[optB88-vdW//rev-vdW-DF2] C₂H₄(a) → 2 CH₂(a) over Ir(111) (remark: the same calculation in rev-vdW-DF2 missed its lab check): activation energy (Ea) relative to the adsorbed reactant state = 1.52 eV, transition-state energy relative to the gas-phase reactant = 0.17 eV